DFT results

formula  case  method  remark  result
anatase TiO2 with 1 Zn for Ti and 1 W for Ti in 16 formula units  lowest arrangement found, stress-free, space group Pmm2  LDA  not checked against measurements  calculated energy band gap 1.9 eV
surface reaction AlHCl* → AlH* + Cl* over θ-CuAl₂(101) (Al/Cu termination)  -  harmonic transition-state theory on rev-vdW-DF2  this method missed its lab check on barriers  lg(k_fwd/s⁻¹) at 200 °C 8.6; lg(k_fwd/s⁻¹) at 300 °C 9.3; lg(k_fwd/s⁻¹) at 400 °C 9.7; log₁₀(k_−1/s⁻¹), reverse step, per site with θ = 1 for each reacting adsorbate, T = 300 °C 10.0